First-principles data

Task: estimate the r2SCAN meta-GGA result for anatase TiO₂ in I4₁/amd (applied [100]–[001] shear of +3%).
Answer: average nearest-neighbour interatomic distance 1.931 Å, shortest Ti–neighbor distance in the first coordination shell 1.929 Å and longest Ti bond length in the first coordination shell 1.988 Å

Q: What does r2SCAN+rVV10 give for Sn3MgO4 in Amm2 (+1.5% shear strain between [010] and [100])?
A: The average nearest-neighbour interatomic distance is 2.090 Å, the shortest Sn–neighbor distance in the first coordination shell is 2.183 Å and the longest Sn bond length in the first coordination shell is 2.217 Å.

Task: estimate the r2SCAN meta-GGA result for Ba₂GeO₄ in Ama2 (constrained to the Sr₂GeO₄ lattice).
Answer: average nearest-neighbour interatomic distance 1.936 Å

Q: What does DFT (PBEsol) give for BaAgSi₆ in P4/mmm (constrained to the BaAgGa₆ lattice)?
A: The average nearest-neighbour interatomic distance is 2.634 Å and the average distance from the Si site to its 5 nearest neighbors is 2.580 Å.

Task: estimate the r2SCAN meta-GGA result for Y₂C electride in R3̄m (applied [112̄0]–[11̄00] shear of +4.5%).
Answer: average nearest-neighbour interatomic distance 2.456 Å, shortest C–neighbor distance in the first coordination shell 2.456 Å and longest C bond length in the first coordination shell 2.517 Å

Task: estimate the r2SCAN meta-GGA result for CsAgBr₂ in R3̄m (constrained to the RbAgBr₂ lattice).
Answer: average nearest-neighbour interatomic distance 3.039 Å and average distance from the Cs site to its 6 nearest neighbors 3.442 Å

Q: What does r2SCAN meta-GGA give for InVO₂ in R3̄m (applied [0001]–[11̄00] shear of +3%)?
A: The average nearest-neighbour interatomic distance is 2.087 Å, the shortest O–neighbor distance in the first coordination shell is 2.012 Å and the longest O bond length in the first coordination shell is 2.018 Å.

Task: estimate the r2SCAN meta-GGA result for HfTa2W3 in Cmm2 (on the lattice of TiTa2W3).
Answer: average nearest-neighbour interatomic distance 2.726 Å and average distance from the Hf site to its 14 nearest neighbors 3.030 Å

Q: What does DFT (PBEsol) give for AgSb₃ in P4/mmm (constrained to the AgIn₃ lattice)?
A: The average nearest-neighbour interatomic distance is 3.037 Å and the average distance from the Sb site to its 12 nearest neighbors is 3.215 Å.

Q: What does r2SCAN+D3(BJ) give for BeS in P3̄m1 (constrained to the BeSe lattice)?
A: The average nearest-neighbour interatomic distance is 2.167 Å and the average distance from the S site to its 4 nearest neighbors is 2.169 Å.

Q: What does DFT (PBEsol) give for Cd3SSe2 in Cmc21 (on the lattice of Hg3SSe2)?
A: The average nearest-neighbour interatomic distance is 2.581 Å and the average distance from the Cd site to its 4 nearest neighbors is 2.619 Å.

Task: estimate the r2SCAN meta-GGA result for Ag₁₀InSn in C2/m (remark: doubtful: the k-mesh, or the interpolation on it, may be too coarse).
Answer: average nearest-neighbour interatomic distance 2.899 Å, a-axis lattice constant 8.495 Å, b 8.479 Å, lattice parameter c 6.407 Å and β angle of the conventional unit cell 109.3 °

Task: estimate the DFT (PBEsol) result for Sn3S2BrCl in Cm (on the lattice of Pb3S2BrCl).
Answer: average nearest-neighbour interatomic distance 2.723 Å and average distance from the Sn site to its 6 nearest neighbors 2.954 Å

Q: What does HSE06 hybrid DFT give for ordered BeGeP₁.₅Sb₀.₅ in C2 (constrained to the Be₂Ge₂P₃As lattice)?
A: The average nearest-neighbour interatomic distance is 2.191 Å and the average distance from the Sb site to its 4 nearest neighbors is 2.437 Å.

Task: estimate the r2SCAN meta-GGA result for HfTaSi2 in P4/mmm (on the lattice of HfTaAl2).
Answer: average nearest-neighbour interatomic distance 2.908 Å and average distance from the Si site to its 12 nearest neighbors 2.914 Å

Q: What does r2SCAN meta-GGA give for ZnMnSn in P4/nmm (on the lattice of MgMnSn)?
A: The average nearest-neighbour interatomic distance is 2.881 Å and the average distance from the Zn site to its 9 nearest neighbors is 2.948 Å.

Task: estimate the r2SCAN meta-GGA result for RhIn₂ in Cmc2₁ (+3% [001] uniaxial strain, lateral dimensions fixed).
Answer: average nearest-neighbour interatomic distance 2.705 Å, shortest In–neighbor distance in the first coordination shell 2.694 Å and longest In bond length in the first coordination shell 2.756 Å

Q: What does r2SCAN meta-GGA give for Na2AcLaSe4 in P2/m (on the lattice of Na2AcYSe4)?
A: The average nearest-neighbour interatomic distance is 3.024 Å and the average distance from the La site to its 6 nearest neighbors is 3.007 Å.

Q: What does r2SCAN+D3(BJ) give for MgTe in R3̄m ((0001)-plane biaxial strain: +1%, cell clamped out of plane)?
A: The average nearest-neighbour interatomic distance is 2.797 Å, the shortest Mg–neighbor distance in the first coordination shell is 2.797 Å and the longest Mg bond length in the first coordination shell is 2.879 Å.

Task: estimate the r2SCAN meta-GGA result for CuAl₂SbSe₂ in I4̄m2 (constrained to the CuAl₂AsSe₂ lattice).
Answer: average nearest-neighbour interatomic distance 2.399 Å and average distance from the Sb site to its 4 nearest neighbors 2.542 Å

Task: estimate the r2SCAN meta-GGA result for CrMn₂Si in Fm3̄m (constrained to the WMn₂Si lattice) (remark: doubtful).
Answer: average nearest-neighbour interatomic distance 2.492 Å and average distance from the Cr site to its 8 nearest neighbors 2.492 Å

Task: estimate the HSE06 hybrid DFT result for BaHfIrAl in F-43m.
Answer: average nearest-neighbour interatomic distance 2.970 Å, a-axis lattice constant 6.859 Å and average distance from the Ba site to its 8 nearest neighbors 2.970 Å

Q: What does DFT (PBEsol) give for Ti₂VCN₂ in I4/mmm (constrained to the Ti₂HfCN₂ lattice)?
A: The average nearest-neighbour interatomic distance is 2.120 Å and the average distance from the V site to its 6 nearest neighbors is 2.177 Å.

Task: estimate the r2SCAN meta-GGA result for MoZn3 in Pmm2 (on the lattice of MoPd3).
Answer: average nearest-neighbour interatomic distance 2.688 Å and average distance from the Zn site to its 12 nearest neighbors 2.768 Å

Task: estimate the r2SCAN meta-GGA result for TiRu3C in Pm-3m (on the lattice of ZrRu3C).
Answer: average nearest-neighbour interatomic distance 2.205 Å and average distance from the Ti site to its 12 nearest neighbors 2.879 Å

Q: What does r2SCAN+rVV10 give for ZrS₂ in R3̄m (constrained to the ZrSe₂ lattice)?
A: The average nearest-neighbour interatomic distance is 2.595 Å and the average distance from the S site to its 3 nearest neighbors is 2.595 Å.

Q: What does r2SCAN meta-GGA give for MgO in P3m1 (constrained to the ZnO lattice)?
A: The average nearest-neighbour interatomic distance is 1.969 Å and the average distance from the Mg site to its 4 nearest neighbors is 1.972 Å.

Task: estimate the HSE06 hybrid DFT result for RbNa₂P in Pmmn (constrained to the CsNa₂P lattice).
Answer: average nearest-neighbour interatomic distance 3.147 Å and average distance from the Rb site to its 16 nearest neighbors 4.047 Å

Q: What does r2SCAN meta-GGA give for ordered In₀.₇₅Ga₀.₂₅P₀.₂₅Sb₀.₇₅ in Pm (applied [001]–[010] shear of +4.5%)?
A: The average nearest-neighbour interatomic distance is 2.628 Å, the shortest P–neighbor distance in the first coordination shell is 2.450 Å and the longest P bond length in the first coordination shell is 2.686 Å.

Q: What does r2SCAN meta-GGA give for FrKI2 in R-3m (+3% biaxial strain in the (0001) plane, other dimensions held)?
A: The average nearest-neighbour interatomic distance is 3.759 Å, the shortest K–neighbor distance in the first coordination shell is 3.683 Å and the longest K bond length in the first coordination shell is 3.683 Å.

Task: estimate the DFT (PBEsol) result for Pb₂SnSe₃ in Pmmn (constrained to the Pb₂SnS₃ lattice).
Answer: average nearest-neighbour interatomic distance 2.901 Å and average distance from the Se site to its 6 nearest neighbors 2.927 Å

Q: What does r2SCAN meta-GGA give for ZrV5N6 in P-3m1 (on the lattice of ZrTi5N6)?
A: The average nearest-neighbour interatomic distance is 2.128 Å and the average distance from the V site to its 6 nearest neighbors is 2.123 Å.